an optimally tuned hybrid (PBE-based, with a spin-orbit correction) gives the copper hafnium selenide Cu2HfSe3 (space group C2/m, No. 12) a calculated direct–fundamental bandgap difference (optimally tuned hybrid functional) of 0.28 eV.
an optimally tuned hybrid (PBE-based) predicts that farringtonite Mg3(PO4)2 (space group P21/c, No. 14) has a calculated direct–fundamental bandgap difference (optimally tuned hybrid functional) of 0.03 eV, an optimally tuned α_SR of 37.9 % and a Wannier spread Ω of the orbital used for tuning of 1.48 Å².
an optimally tuned hybrid (PBE-based, with a spin-orbit correction) predicts that the gallium aluminum oxide Ga2Al4O9 (space group P-3c1, No. 165) has a calculated direct–fundamental bandgap difference (optimally tuned hybrid functional) of 0.04 eV.
an optimally tuned hybrid (PBE-based, with a spin-orbit correction) gives the copper beryllium tin sulfide Cu2BeSnS4 (space group I-42m, No. 121) a calculated direct–fundamental bandgap difference (optimally tuned hybrid functional) of 0.00 eV.